Q: What does the RPA on a reaction (on r2SCAN's orbitals) give for Na₂MgSc₂Te₅ in P3m1?
A: The energy to give off solid Te by the RPA is 2.02 eV per Te atom.